S on O's site near the interface of amorphous HfO2 on monolayer MoS2, 1.4 Å into the amorphous HfO2 from interface 2, at a site bonded to 3 Hf
functional: HSE06+D3(BJ)
remark: one site in one model; a metastable level; a nearby site is lower; a lower state of another sort isn't counted; includes a wider rearrangement of the stack; its depth differs with its charge; this method missed its lab check; includes rebonding
vertical charge transition level (+4 → +3, at the charge-+4 geometry) above the valence band edge of monolayer MoS₂: 1.80 eV
reorganization energy in the final charge state, q = +4 → +3: 0.70 eV
ΔQ between the relaxed geometries of charge states +4 and +3: 11.1 amu^½ Å

vacant O site near the amorphous Al₂O₃/monolayer MoS₂ interface, interface 2, depth 2.6 Å into a-Al₂O₃, 3 aluminum neighbors
functional: HSE06+D3(BJ)
remark: one site in one model; this method missed its lab check
vertical charge transition level (0 → +1, at the charge-0 geometry) above the valence band edge of monolayer MoS₂: 0.60 eV
reorganization energy in the final charge state, q = 0 → +1: 1.46 eV
ΔQ between the relaxed geometries of charge states +1 and 0: 2.7 amu^½ Å